NiMo3Ti2 (P3m1), external pressure of 10 GPa by GGA-PBEsol → change in volume -4.520 %
ordered GaTe0.5Se0.5 (R3m), external pressure of 2 GPa by PBE+D3(BJ) → change in volume -5.583 %
ordered Si0.5Ge0.5 (P3m1), external pressure of 4 GPa by GGA-PBEsol → change in volume -4.324 %
WMoS4 (P-6m2), at 1.5 GPa by PBE+D3(BJ) → change in volume -2.550 %